crystal & symmetry & system & functional & remark & result \\
\hline
CdGa4As4S & R3m, no. 160 & - & DFT (r2SCAN) & - & shear elastic modulus 40 GPa; tensile modulus 100 GPa \\
L12 Ni3Ge & Pm-3m, no. 221 & (110)-oriented surface & DFT (r2SCAN) & - & surface formation energy 2.15 J m-2 \\
SmVSb3 & Pbcm, no. 57 & - & DFT (r2SCAN) & 4f moments left out & maximum magnetic moment on an individual atom 2.04 μ_B; Js 0.00 T; absolute spin polarisation at the Fermi level 0.00 %; min(E_non-FM) − EFM -92 meV per magnetic atom \\
AgZn2AlTe4 & I-42m, no. 121 & - & r²SCAN+rVV10 & - & formation energy from the elements -0.46 eV per atom \\
MgAl10O16 & R3m, no. 160 & - & r²SCAN+rVV10 & - & atomic volume 9.2 Å3/atom \\
Si2Se & Cmcm & - & DFT (r2SCAN) & - & B0 29 GPa \\
K2NaCl3 & P-3m1 & - & hybrid DFT (HSE06) & - & theoretical direct gap Eg^dir 6.54 eV \\
VOF2 & Cc, no. 9 & - & r²SCAN+U & - & maximum magnetic moment on an individual atom 0.74 μ_B; Js 0.00 T; min(E_non-FM) − EFM -5 meV per magnetic atom \\